DFT results

According to GW (G0W0@PBE), rock-salt lithium bromide (Fm-3m, #225) has a computed Eg (direct) of 7.324 eV. When it is measured, the band gap is 7.9 eV.
At the DFT-PBEsol level, scandium oxide (R3m, #160) (-1% uniaxial strain along [1-100]) shows a lattice constant a of 3.366 angstrom, a c of 18.26 angstrom, a ρ_calc of 3.803 g/cc, an average nearest-neighbour interatomic distance of 2.037 angstrom, a min. Sc–1NN distance of 1.960 angstrom and a largest Sc–ligand distance in the first coordination shell of 2.249 angstrom. In the lab, unstrained Sc2O3 (Ia-3) shows a density of 3.88 g/cm³.
According to DFT-PBE, Pr4Ni2GaGe4 (C2/m) has an atomic volume of 21.7 Å3/atom.
At the DFT-PBE level, VWN2 (R-3m, #166) (at 20 GPa) (remark: doubtful) shows a volumetric strain of -5.164 %.
At the DFT-PBEsol level, barium sulfide (P63/mmc, #194) (started as wurtzite) shows a static dielectric constant of 8.7. In experiments on BaS (Fm-3m), the static permittivity is 11.3.
According to PBE+U, Li6TiV2F18 (C2, #5) has an atomic volume of 11.4 Å3/atom.
According to revPBE, Pb2TiSnO6 (Pmm2) (+0.75% biaxial strain in the (100) plane) has an average electron effective mass of 0.58 mₑ.
According to DFT-PBE, InAlO3 (R3, #146) has an average electron effective mass of 0.26 mₑ.
According to DFT-PBE, ZnSnCSe (I212121) (+0.75% uniaxial strain along [010]) has an atomic volume of 19.9 Å3/atom.
At the DFT-PBE level, Ba2MnHgS4 (P4/mmm, #123) (spins alternating (001) planes) shows an atomic volume of 30.2 Å3/atom.
According to DFT-PBEsol, CoAg2Al (R-3m, #166) has an atomic volume of 14.9 Å3/atom.
According to DFT-PBEsol, HfSn3O8 (C222, #21) has a lowest ω_opt(Γ) (< 0 if imaginary) of 99.42 cm^-1, an ε∞ (isotropic average) of 4.074 and a mean long-wavelength refractive index of 2.018.
At the DFT-PBEsol level, Sn6PAs3 (R-3m) (at 0.5 GPa) shows a volumetric strain of -1.002 %.
According to DFT-PBE, Sc2Al2BN5 (R3m) has a lattice constant a of 3.161 angstrom, a c of 39.30 angstrom, a ρ_calc of 3.293 g/cc and an average nearest-neighbour interatomic distance of 1.844 angstrom.
According to PET-OMat-S (machine-learned potential), GaB5P3As3 (P3m1) has a formation energy from the elements of -0.09 eV per atom.
At the DFT-r2SCAN level, LiTi3O4 (Cmmm) (at 15 GPa) shows an atomic volume of 8.5 Å3/atom.